When Rh(PF3) adsorbed on Rh(100) is calculated with rev-vdW-DF2 (remark: a ligand is bound by another atom than usual), the Bader net charge Q_ads is -0.03 e, the adsorption-induced work function shift Δφ for a surface area of 1.16 nm² per adsorbate is 0.06 eV and the highest-frequency harmonic mode of the adsorbate is 788 cm^-1.
We ran DD-PBE0 on HSE06 geometries on the Al-Li pair (Al(Si)–Li(i)) in α-quartz SiO2 (charge +1, spin 1/2, about C1 symmetry, nucleus: Al with 4 O at 1.67 to 1.82 Å and 1 Li at 2.58 Å, part of the defect, 1.82 Å from the atom with the most spin) (remark: HSE06, which gave the structure, may spread the hole too far) and found that its ²⁷Al quadrupolar coupling constant is -13.0 MHz and its integrated spin magnetization in the atom's Voronoi volume is -0.006 electrons.
We ran r2SCAN on an In atom (bonded to 6 O at 2.12 to 2.32 Å) in a-In-Ga-O (cation ratio In:Ga = 2:1) (no defects, quench #3) (remark: such values missed their lab check, which had only other elements; a learned potential made the glass) and found that its QCC C_Q for In-115 is -228 MHz and its asymmetry parameter of the nuclear quadrupole interaction is 0.29.
When wurtzite AlN(0001) sandwiched between short-circuited Ru(0001) electrodes (8 cation planes thick, hcp Ru strained to fit the film, abrupt single-domain model, with 1 N added for each outermost cation at its top interface, polarized toward the top interface, planes counted from the interface that the polarization points away from) is calculated with r2SCAN+rVV10 (remark: not checked against measurements), the polar cation–anion offset (out of plane, cation plane no. 1) is 0.56 Å, the polar cation–anion offset (out of plane, cation plane no. 2) is 0.59 Å, the polar cation–anion offset (out of plane, cation plane no. 3) is 0.59 Å, the polar cation–anion offset (out of plane, cation plane no. 4) is 0.59 Å, the polar cation–anion offset (out of plane, cation plane no. 5) is 0.59 Å and the polar cation–anion offset (out of plane, cation plane no. 6) is 0.59 Å.
We ran rev-vdW-DF2 on gaseous Cr(C10H9)2 (C10H9 has SMILES Cc1cc2cccc[c-]2c1) (from the P21/c polymorph, 2 formula units per primitive cell) and found that its permanent electric dipole moment (μ) is 0.00 D, its lowest harmonic vibrational frequency is 15 cm^-1 and its mean Cr–C bond distance is 2.289 Å.
When a surface Hf atom (bonded to 6 O, and to O of the adsorbate; 1.7 Å below the adsorbate-free surface's top heavy atom; one of 3 alike) beside intact adsorbed dicobalt hexacarbonyl tert-butylacetylene on hydroxylated monoclinic HfO2(-111), with 2.3 terminal OH and 2.3 bridging OH per nm² (coverage 0.76 per nm²) is calculated with r2SCAN ΔSCF on r2SCAN+rVV10 geometries (remark: its lab check passed, but had no case like this; less sure, as electrons probably drifted into a level that the hole pulls down; less sure for a transition metal in a compound), the Hf 4f7/2 BE shift from the substrate signal is 0.29 eV and the final-state relaxation term in BE(Hf 4f7/2) − BE(substrate Hf 4f7/2) is 0.07 eV.
We ran ωB97M-V/SMD//B3LYP-D4 on the second transition state in the aqueous cleavage of the Si-Si bond of SiF2-Si on an edge of a ten-atom cage cut from silicon and capped with H, as on a (100) face (a cluster model of silicon) by acid hydrolysis with H3O⁺ (3 further explicit waters, etchant at 1 mol/L, associative path; at this point: H transfer) and found that its Wiberg bond index of the Si–Si bond to the leaving group is 0.91, its IAO atomic charge at the Si centre is 1.20 e and its leaving-silicon IAO charge is -0.03 e.
When gaseous Hf(NMe2)(OH)2 (name: (dimethylamido)dihydroxohafnium) is calculated with G0W0@ωB97X-D3(BJ)//ωB97X-D3(BJ) (remark: not checked against measurements), the ionization energy of occupied level 7, counted from the highest, degenerate levels grouped is 12.9 eV, the ionization energy of occupied level 8, counted from the highest, degenerate levels grouped is 13.7 eV, the ionization energy of occupied level 9, counted from the highest, degenerate levels grouped is 14.9 eV, the ionization energy of occupied level 10, counted from the highest, degenerate levels grouped is 15.3 eV, the ionization energy of occupied level 11, counted from the highest, degenerate levels grouped is 15.5 eV and the ionization energy of occupied level 12, counted from the highest, degenerate levels grouped is 16.1 eV.
When Y_Al in the Mo(110)/a-Al2O3/Mo(110) stack with 6.2 excess O per nm² (in a-Al2O3, 8.5 Å from the outermost atomic plane of the electrode at interface 2, coordinated by 4 O, 8.9×10¹³ cm⁻²) is calculated with r2SCAN (remark: one site in one model; the defect moves or rebonds away from this site; includes a wider rearrangement of the stack; not checked against measurements), the formation energy at the electrode's Fermi level (against hcp Y and fcc Al) is 0.00 eV.
We ran HSE06 on Mo incorporated on the Si sublattice (Mo(Si)) in zircon (ZrSiO4) (Δμi = 0 for all elements, relative to the elemental phases) (remark: a hybrid suits this metal reservoir poorly; not checked against measurements) and found that its charge-state -3 formation energy (EF at the VB maximum) is 22.89 eV and its charge-state -4 formation energy (EF at the VB maximum) is 29.19 eV.
When the reaction RhCl(CO)2* → RhCl(CO)* + CO* on Si-terminated MnP-type RhSi(011) (axes b < a < c) precovered with 12.6 H per nm² (slab cell with a surface area of 1.58 nm²) is calculated with harmonic transition-state theory on rev-vdW-DF2 (remark: this method missed its lab check on clean surfaces' barriers; the barrier may be too high, as the path starts above the reactants' lowest state; the saddle has no imaginary mode on a rigid slab; the layer rearranges into a higher form than its reference, and a lower one may exist; may be too fast, as any rise to the separated fragments isn't counted), the decadic logarithm of the reactive sticking coefficient at 300 °C in the absence of blocking by the layer is 0.0.
We ran ωB97M-V//ωB97X-D3(BJ) on the gas-phase dissociation NbF5(PMe3) → NbF4(PMe3) + F (remark: not checked against measurements) and found that its bond dissociation energy at 0 K is 5.32 eV.